DFT results

Q: What does HSE06+D3 give for LiInTe2 (I-42d)?
A: The computed smallest direct gap is 2.47 eV, the computed E$_{g}$ (with SOC) is 2.16 eV, the mass density is 5.08 g/cm3 and the energy relative to the most stable decomposition products is -23 meV/atom.
Measurements on it find a band gap of 1.5 eV (tetragonal, direct), a band gap of 1.46 eV (chalcopyrite) and a density of 4.87 g/cm³ (tetragonal).

Task: estimate the r2SCAN meta-GGA result for Ti$_{3}$Bi intermetallic (Cmcm) (no spin).
Answer: computed E$_{gap}$ 0.00 eV
Experiment gives Ti3Bi (phase not stated) a band gap of 0 eV (a metal, no gap).

Q: What does r²SCAN, against HSE06's band edges give for a Zn-on-Ga substitution in wurtzite GaN (P6$_{3}$mc)?
A: The deepest defect level measured from the nearest band edge is 0.56 eV and the acceptor transition level of the dopant relative to the valence-band maximum is 0.56 eV.

Q: What does r2SCAN meta-GGA give for NbSi$_{23}$O$_{48}$ (P1) (remark: the magnetic order is undecided)?
A: The net magnetic moment μ is 0.01 μB/atom.

Q: What does r2SCAN meta-GGA give for KLaSe2 (R-3m)?
A: The formation energy per atom is -2.11 eV atom⁻¹.

Q: What does r2SCAN meta-GGA give for AsSeS (C2/m)?
A: The mass density is 4.34 g/cm3, the energy relative to the most stable decomposition products is 120 meV/atom and the cohesion energy is 2.79 eV atom⁻¹.

Q: What does r²SCAN+U give for CaCrF5 (C2/c)?
A: The mass density is 3.14 g/cm3 and the energy relative to the most stable decomposition products is 7 meV/atom.

Task: estimate the r²SCAN+rVV10 result for ordered Mg$_{0.75}$Cd$_{0.25}$Te (P$\bar{4}$m2).
Answer: mass density 4.29 g/cm3, energy relative to the most stable decomposition products 2 meV/atom and cohesion energy 3.00 eV atom⁻¹

Q: What does r2SCAN meta-GGA give for ZrMoN$_{2}$ (zirconium molybdenum nitride) (Pnma) (elements: metals)?
A: The minimum anti-site pair energy is 2.32 eV.

Q: What does r²SCAN+rVV10 give for Co$_{3}$Al$_{2}$B$_{2}$ (cobalt aluminum boride) (Cmmm) (no spin)?
A: The average volume per atom is 9.5 A^3/atom.

Task: estimate the r2SCAN meta-GGA result for CaInCrSe4 (Imma).
Answer: modulus of elasticity in shear 12 GPa and E 35 GPa

Task: estimate the DD-r²SCANH with spin-orbit coupling result for Ba$_{2}$La$_{3}$Ti$_{3}$NbO$_{15}$ (P3c1).
Answer: bandgap difference (lowest direct − fundamental, DD-r2SCANH) 0.00 eV